Simulation summary

Formula  Symmetry  Case  experiment  Method  Remark  Result
LaGa3Al2  P-3m1  -  -  MACE-MPA-0 (machine-learned potential)  -  Voigt–Reuss–Hill shear modulus 17.96 GPa; E_VRH 49.29 GPa; second-order elastic constant C11 105.7 GPa; second-order elastic constant C12 61.38 GPa; second-order elastic constant C13 37.69 GPa; second-order elastic constant C33 99.54 GPa
LaPt5Al2  I4/mmm  -  -  SCAN  -  electronic DOS in a window of about ±0.2 eV centered on the Fermi energy 0.269 states/eV per atom
AgAsN2  I-42d  -  -  AFQMC  -  cohesive energy (E_coh) 3.428 eV atom⁻¹
Cd4SSeTe2  R3m  -0.5% isotropic strain within the (0001) plane  -  Stillinger-Weber (force field)  -  strain-induced change in total energy 0.429 meV atom⁻¹; ⟨σ∥⟩ (tension positive) -0.465 GPa
Y2ScN2  Cm  -  -  DFT (LDA)  -  calculated E_gap 0.00 eV
W4Nb3Mo  Cm  +1.5% biaxial strain in the (001) plane  -  hybrid DFT (HSE06)  -  electronic DOS in a window of about ±0.2 eV centered on the Fermi energy 0.424 states/eV per atom; strain-induced change in total energy 8.582 meV atom⁻¹; ⟨σ∥⟩ (tension positive) 5.615 GPa
FePt2Ni  P4/mmm  -0.5% isotropic strain within the (001) plane  -  PET-OMat-S (machine-learned potential)  without LO-TO splitting  maximum zone-center phonon frequency (no LO-TO splitting) 223 cm^-1
TiO2  C2/m  -  TiO2 (rutile, P42/mnm): highest zone-centre phonon 826 cm⁻¹ (B2g, highest Raman-active mode)  DFT (r2SCAN)  without LO-TO splitting  maximum zone-center phonon frequency (no LO-TO splitting) 805 cm^-1
Sn4SSeTe2  R3m  on the lattice of Pb4SSeTe2  -  DFT (r2SCAN)  -  average nearest-neighbor distance ⟨dNN⟩ 2.972 Å; avg. NN distance at the Sn site (6 neighbors) 3.166 Å
ZrTaSi  P4/nmm  -  -  hybrid DFT (HSE06)  -  incompressibility 169 GPa
Sc3Pd2Ru  P4/mmm  -  -  DFT-PBEsol  without LO-TO splitting  maximum zone-center phonon frequency (no LO-TO splitting) 303 cm^-1
BaSWO6  P3  -  -  DFT (r2SCAN)  -  calculated E_gap 3.53 eV
Ru3As2  P-3m1  -  -  hybrid DFT (HSE06)  -  electronic DOS in a window of about ±0.2 eV centered on the Fermi energy 0.359 states/eV per atom
Ga5P2As2Sb  R3m  -  -  GFN1-xTB (tight binding)  without LO-TO splitting  maximum zone-center phonon frequency (no LO-TO splitting) 330 cm^-1
AgCuGa2O4  P-6m2  -2.4% isotropic strain within the (0001) plane  -  hybrid DFT (HSE06)  -  calculated E_gap 1.74 eV
Ag2Al2Se3S  C2  -  -  PET-OMAD-S (machine-learned potential)  -  transverse sound velocity vt of the polycrystalline aggregate 1.831 km/s; elastic Debye temperature θD 214.8 K
MgZrNi2  Fm-3m  [001]–[110] shear strain: +0.75%  -  PBEsol+SOC  -  electronic DOS in a window of about ±0.2 eV centered on the Fermi energy 0.715 states/eV per atom; Fermi velocity averaged over the Fermi surface 4.483 10⁵ m/s
ZnHfSb  P4/nmm  -  -  DFT-PBEsol  -  volume per atom 20.5 Å³ per atom
AcAgOSe  P4/nmm  biaxially strained by +1.5% in the (110) plane, cell otherwise fixed  -  HLE17  -  calculated E_gap 1.84 eV
Y2Cu2Ga  Cmmm  -  -  DFT (r2SCAN)  -  cell parameter a 4.129 Å; lattice constant b 13.47 Å; cell parameter along the c axis 3.570 Å; crystallographic density Dx 6.266 g/cm3; average nearest-neighbor distance ⟨dNN⟩ 2.690 Å
NbMoN2  Pnnm  -  -  AM05  -  calculated E_gap 0.00 eV
RuCuAl2  Cmmm  -  -  DFT (r2SCAN)  -  formation energy from the elements -0.57 eV atom⁻¹
Na2CdI4  Cmmm  -  -  HSE06+BSE  -  ground-state direct-exciton binding energy 0.822 eV; energy of the first bright exciton 2.951 eV; index of refraction at 589 nm (excitons included) 2.187
AgCuIn2Te4  I-4  external pressure of 1 GPa  -  DFT (r2SCAN)  -  lowest zone-center optical phonon frequency (negative if imaginary) 37.83 cm^-1
CuNb2Sb3  P-4m2  -  -  hybrid DFT (HSE06)  doubtful: it includes the strain energy of another functional's geometry  formation energy from the elements -0.28 eV atom⁻¹
Sn5S2Te3  Cm  +2% biaxial strain in the (001) plane  -  DFT (r2SCAN)  -  strain-induced change in total energy -3.190 meV atom⁻¹; ⟨σ∥⟩ (tension positive) 0.780 GPa
Mg2SeTe  P3m1  +4.5% shear strain between [0001] and [1-100]  -  PET-MAD-S 1.6 (machine-learned potential)  -  directionally averaged lattice thermal conductivity κL at 300 K 11.17 W m⁻¹ K⁻¹; in-plane (⊥ c) lattice thermal conductivity at 300 K 11.75 W m⁻¹ K⁻¹; c-axis lattice thermal conductivity at 300 K 10.01 W m⁻¹ K⁻¹; orientation-averaged phonon thermal conductivity at 300 K for isotopically pure material 11.83 W m⁻¹ K⁻¹
YScIn2N4  Pmm2  under uniaxial strain of -3% in the [001] direction, other dimensions fixed  -  DD-RSH-CAM  -  calculated direct gap Eg,dir 2.969 eV
Sc6In2O  Fm-3m  -  -  MACE-MPA-0 (machine-learned potential)  -  Voigt–Reuss–Hill shear modulus 46.79 GPa; E_VRH 115.5 GPa; second-order elastic constant C11 114.0 GPa; second-order elastic constant C12 51.82 GPa; second-order elastic constant C44 61.52 GPa; Poisson's ratio (Hill) 0.235
Mg2Rh4AlSi  P4/mmm  -  -  PBEsol+DMFT  -  largest long-lived d-shell local moment in the paramagnetic state 0.033 μ_B; instantaneous d-shell moment (maximum over sites) 1.077 μ_B; m*/m_band 1.087
ZrVW4  F-43m  -  -  HISS  -  electronic DOS in a window of about ±0.2 eV centered on the Fermi energy 0.390 states/eV per atom
LiFeTi2O6  R3  -  -  DFT (r2SCAN)  not the ground state  volume per atom 10.0 Å³ per atom